Calculated properties

Compound, Symmetry, System, Theory, Remark, Result
WLuO4, P2/c, "tantalum-on-tungsten substitution, 1 of 4 replaced", HSE06 hybrid DFT, -, density of states within about 0.4 eV of the Fermi level 0.170 states/eV per atom
Hf2CN, R3m, "neutral nitrogen vacancy defect, 28-atom simulation cell", r²SCAN+SOC, -, density of states within about 0.4 eV of the Fermi level 0.371 states/eV per atom
Ca4Pt3Ag, R-3m, "neutral Ca-on-Pt antisite (8-fold site), 32-atom cell", r2SCAN meta-GGA, -, density of states within about 0.4 eV of the Fermi level 0.398 states/eV per atom
AlMo4GeC2, Amm2, -, r2SCAN meta-GGA, -, density of states within about 0.4 eV of the Fermi level 0.567 states/eV per atom
Ga5PtSc3, P-62m, -, r2SCAN meta-GGA, -, density of states within about 0.4 eV of the Fermi level 0.241 states/eV per atom
Bi5Ba8Se, I-4, "neutral barium vacancy defect (9-fold site), 28-atom simulation cell", HSE06 hybrid DFT, -, density of states within about 0.4 eV of the Fermi level 0.602 states/eV per atom
CrCo4Ga3, P4/mmm, -, GGA-PBEsol, -, density of states within about 0.4 eV of the Fermi level 0.719 states/eV per atom; spin polarisation near the Fermi level 43.43 %; largest spin moment on one atom 1.444 μB
W3TaSe5Te3, P3m1, "neutral tellurium vacancy defect (site 1 of 3), 48-atom simulation cell", MVS, "doubtful: the cells may differ in a second way, such as a distortion that only some of them made, so their differences needn't come from the stated change", density of states within about 0.4 eV of the Fermi level 0.236 states/eV per atom
Ca4MgSn3, C2/c, "neutral Mg vacancy, 32-atom cell", GGA-PBEsol, -, density of states within about 0.4 eV of the Fermi level 0.705 states/eV per atom
Cu2SiTe3, Cm, "neutral copper on the silicon site, 30-atom simulation cell", HSE06 hybrid DFT, -, density of states within about 0.4 eV of the Fermi level 0.265 states/eV per atom
TiAgCu4, F-43m, -, r²SCAN+SOC, -, density of states within about 0.4 eV of the Fermi level 0.577 states/eV per atom
AlAu, P-6m2, "tin-on-aluminum substitution, 1 of 12 replaced", GGA-PBEsol, -, density of states within about 0.4 eV of the Fermi level 0.281 states/eV per atom
CaLaAgSi3, Fmmm, "Zn substituting for Si (site 1 of 2), 1 in 12", r2SCAN meta-GGA, -, density of states within about 0.4 eV of the Fermi level 0.336 states/eV per atom
Pt8Te, I4/mmm, "neutral platinum vacancy defect (next to 11 Pt and 1 Te), 27-atom simulation cell", DFT-LDA, -, density of states within about 0.4 eV of the Fermi level 0.957 states/eV per atom
Mo3TiS7Se, Pm, "chlorine-on-sulfur substitution (site 6 of 7), 1 of 28 replaced", r²SCAN+D3(BJ)-ATM, -, density of states within about 0.4 eV of the Fermi level 0.275 states/eV per atom
Pt3Cu, C2/m, -, r²SCAN+D3(BJ), -, density of states within about 0.4 eV of the Fermi level 1.006 states/eV per atom